Simulation summary

crystal, case, theory, remark, result
N on O's site in amorphous In-Zn oxide (In:Zn = 1:5), "at an O site originally bonded to Zn at 1.94 Å, Zn at 1.96 Å, Zn at 1.96 Å, Zn at 2.03 Å, Fermi level at the conduction band minimum, against ½N2 and ½O2", HSE06, "a learned potential made the glass; not checked against measurements, and a related check on crystals missed; one site in one model", formation energy of the defect in the +1 charge state 5.71 eV; formation energy of the defect in the -1 charge state 4.11 eV
F on O's site in amorphous In-Ga-Zn oxide (In:Ga:Zn = 1:1:2), "at an O site originally bonded to Zn at 1.97 Å, Zn at 2.07 Å, In at 2.13 Å, In at 2.29 Å, Fermi level at the conduction band minimum, against ½F2 and ½O2", HISS, "a learned potential made the glass; not checked against measurements; one site in one model; the ion has left its site, so it's more like an interstitial near a neutral vacancy; includes a lasting rearrangement of the glass", formation energy of the defect in the -1 charge state 0.20 eV
CF3CO adsorbed on the Rh(111) surface precovered with 6.0 × 10^14 O atoms/cm², 1.01 nm² cell, optB88-vdW//rev-vdW-DF2, the same calculation in rev-vdW-DF2 missed its lab check on clean surfaces, "formation energy with H2O(g), CH4(g), HF(g) and H2(g) as reference species 3.81 eV; weakening of adsorption relative to the clean surface (positive if weaker) 0.32 eV"
CH2C(C)CH adsorbed on the Ru(0001) surface precovered with 3.9 × 10^14 O atoms/cm², 1.02 nm² cell, optB88-vdW//rev-vdW-DF2, the same calculation in rev-vdW-DF2 missed its lab check on clean surfaces, formation energy with CH4(g) and H2(g) as reference states 4.81 eV; weakening of adsorption relative to the clean surface (positive if weaker) 0.74 eV